Compound; Case; Theory; Remark; Transition-state Bader charge of the reacting Si atom [e]
amorphous SiO2 with 4.1 OH/nm²; reaction O-H* + Si(OMe)4 → O-Si(OMe)3* + MeOH (first ligand exchange), surface supercell of 1.45 nm²; r2SCAN+rVV10; one patch of a glass that a learned potential made; 3.32